Simulation summary

Within r²SCAN, YZrRu2 (No. 123) is found to have a plasma frequency of 6.03 eV, an rms electron group velocity at EF of 8.22 ×10⁵ m/s, a bulk resistivity × electron mean free path of 11.3 ×10⁻¹⁶ Ω m², a minimum plasma energy ħω_p of 5.90 eV, a maximum plasma energy ħω_p of 6.28 eV and a best-axis ρλ of 10.4 ×10⁻¹⁶ Ω m².
Within r²SCAN, CsCO (No. 139) is found to have a computed minimum direct band gap of 2.99 eV.
CuTiSnS4 (Imma) was studied in r²SCAN, where its absolute value of eQV_zz/h at the titanium nucleus equals 17.1 MHz, its Ti NQR frequency ν_NQR (highest line) equals 3.62 MHz, its EFG Vzz (Sn) equals -1.11 ×10²¹ V/m² and its electric field gradient asymmetry η at the tin nucleus equals 0.44.
Within r²SCAN, the 193Ir Mössbauer spectrum of Hf4Ru3Ir (I4/mmm) is found to have an Ir isomer shift relative to Ir metal of 1.33 mm/s.
Li4UF8 (No. 62) was studied in r2SCAN+U, where its size of the spin moment per uranium atom with spin-orbit interaction included equals 1.57 μ_B and its total spin magnetization with SOC equals 1.90 μB per formula unit.
Sc2Mn4Si5 (No. 72) was studied in r²SCAN, where its net spin moment equals 0.00 μB/atom.
TlAgCu2F8 (No. 97) was studied in r²SCAN, where its me* equals 0.67 m_e.
Ti6C3ON2 (C2/m) was studied in r²SCAN, where its electronic DOS at the Fermi energy equals 0.32 per eV per atom.
K2Mn(SO4)F3 (No. 14) was studied in r2SCAN+U shifted to the HSE06 gap, where its E_onset (direct absorption, α = 1/μm) equals 4.46 eV, its computed optical absorption onset relative to Eg equals 0.93 eV, its E_onset (direct absorption, α = 10/μm) equals 4.67 eV, its direct optical absorption coefficient α at λ = 589 nm equals 0.00 per μm and its ideal solar cell efficiency for a 0.5 μm thick absorber with direct absorption only equals 0.2 %.
K2NpCl6 (No. 12) was studied in r2SCAN+U, where its cell volume per atom equals 31.4 Å³/atom.
La4C2Se (No. 166) was studied in r2SCAN+rVV10, where its interband contribution to ε2 at 3 eV equals 7.6 and its interband contribution to ε2 at 5 eV equals 6.8.
Within r²SCAN, SrO2 (No. 15) is found to have an elastic stiffness constant C44 of 27.5 GPa, an elastic stiffness constant C55 of 43.4 GPa, an elastic stiffness constant C66 of 28.8 GPa, an elastic stiffness constant C15 of -5.6 GPa, an elastic stiffness constant C25 of -16.1 GPa and an elastic stiffness constant C35 of -10.7 GPa.
Within r²SCAN, La3Rh4Ga4 (No. 217) is found to have a compression modulus of 113 GPa.
CaNiSi3 (No. 107) was studied in r²SCAN, where its NN Ni–Si separation equals 2.27 Å and its NN Ca–Si separation equals 3.00 Å.
TlBSe4 (No. 15) was studied in r2SCAN+rVV10 shifted to the HSE06 gap, where its computed optical absorption onset relative to Eg equals 0.36 eV, its E_onset (direct absorption, α = 10/μm) equals 2.62 eV, its direct optical absorption coefficient α at λ = 589 nm equals 0.00 per μm and its ideal solar cell efficiency for a 0.5 μm thick absorber with direct absorption only equals 14.6 %.
SrMgAu (P-62m) was studied in r²SCAN, where its real permittivity ε′ at 633 nm equals -11 and its ε2 at 633 nm equals 14.
Y6AlSb2 (P-62m) was studied in r2SCAN+rVV10, where its EFG Vzz (Al) equals -2.59 ×10²¹ V/m², its electric field gradient asymmetry η at the aluminum nucleus equals 0.00, its absolute value of eQV_zz/h at the aluminum nucleus equals 9.18 MHz, its Al NQR frequency ν_NQR (highest line) equals 2.75 MHz, its EFG Vzz (Sb) equals 1.94 ×10²¹ V/m² and its electric field gradient asymmetry η at the antimony nucleus equals 0.00.
TlNi2S3 (No. 164) was studied in r2SCAN shifted to the HSE06 gap, where its zero-frequency electronic refractive index equals 4.04, its ε∞ equals 16.3, its real part of the complex refractive index at 589 nm equals 3.92, its long-wavelength birefringence equals 0.178, its 589 nm birefringence equals 0.630 and its E_onset (direct absorption, α = 1/μm) equals 1.00 eV.
Fr3Br2Cl (P-3m1) was studied in r2SCAN+rVV10, where its me* equals 0.35 m_e.
Na3TmSi2O7 (No. 173) was studied in r²SCAN, where its NN Si–O separation equals 1.61 Å, its NN Tm–O separation equals 2.20 Å and its NN Na–O separation equals 2.26 Å.
Within r²SCAN, Ca2Pd6Ge (C2/m) is found to have an interband contribution to ε2 at 0.5 eV of 71, an interband contribution to ε2 at 0.75 eV of 60, an interband contribution to ε2 at 1 eV of 38, an interband contribution to ε2 at 1.25 eV of 31, an interband contribution to ε2 at 1.5 eV of 23 and an interband contribution to ε2 at 2 eV of 16.
CaY2F8 (No. 8) was studied in r²SCAN, where its compression modulus equals 79 GPa.
Within r²SCAN, Mo2SiP (No. 44) is found to have an unscreened Drude ħω_p of 4.25 eV, a minimum principal-axis bare plasma energy ħω_p,min of 3.42 eV, a ħω of the lowest plasmon of 21.88 eV, a solar absorptance of an opaque sample of 50 %, a VLT (10 nm film) of 23 % and a width of the hyperbolic region of 0.00 eV.
Within r²SCAN, Sc2HfCo (No. 62) is found to have an interband contribution to ε2 at 0.5 eV of 48, an interband contribution to ε2 at 0.75 eV of 32, an interband contribution to ε2 at 1 eV of 30, an interband contribution to ε2 at 1.25 eV of 27, an interband contribution to ε2 at 1.5 eV of 27 and an interband contribution to ε2 at 2 eV of 22.
NaYSiO4 (Pnma) was studied in r²SCAN, where its NN Si–O separation equals 1.61 Å, its NN Y–O separation equals 2.21 Å and its NN Na–O separation equals 2.37 Å.
Within r²SCAN, LaAgZnAs2 (No. 156) is found to have a barycentre of the filled part of the Zn 3d band referenced to the valence band edge Ev of -7.62 eV, an arsenic 4s occupation number per atom of 1.6, a barycentre of the filled part of the As 4s band referenced to the valence band edge Ev of -11.09 eV, an arsenic 4p occupation number per atom of 4.2 and a barycentre of the filled part of the As 4p band referenced to the valence band edge Ev of -2.85 eV.
SrRuGa (No. 129) was studied in r²SCAN, where its interband contribution to ε2 at 0.5 eV equals 5.1, its interband contribution to ε2 at 0.75 eV equals 5.6, its interband contribution to ε2 at 1 eV equals 8.4, its interband contribution to ε2 at 1.25 eV equals 12, its interband contribution to ε2 at 1.5 eV equals 16 and its interband contribution to ε2 at 2 eV equals 14.
FeNi3 (No. 139) was studied in r²SCAN, where its avg. Im ε_inter for λ from 800 to 2500 nm equals 28.
Within r²SCAN, Ho3Ir (No. 62) is found to have a cell volume per atom of 26.0 Å³/atom.
YAu6Al (No. 12) was studied in r²SCAN, where its shear modulus equals 22.6 GPa, its elastic modulus equals 64.0 GPa, its Poisson's ratio equals 0.41, its crystal density equals 14.7 g/cm³, its inverse volume compressibility equals 123 GPa and its Ranganathan–Ostoja-Starzewski anisotropy index equals 2.5.
Within r2SCAN+rVV10 shifted to the HSE06 gap, V2O5 (No. 12) is found to have a refractive index along the b axis at 589 nm of 2.32, a principal refractive index at 589 nm (axis inclined 43° to c) of 2.35 and an index of refraction at 44° to the a-axis for a wavelength of 589 nm of 2.49. In experiments on V2O5 (Pmmn), the refractive index is 2.42.
Ca2IrPd3Ga4 (No. 115) was studied in r²SCAN, where its elastic stiffness constant C11 equals 134 GPa, its elastic stiffness constant C12 equals 78.4 GPa, its elastic stiffness constant C13 equals 96.0 GPa, its elastic stiffness constant C33 equals 134 GPa, its elastic stiffness constant C44 equals 29.5 GPa and its elastic stiffness constant C66 equals 37.3 GPa.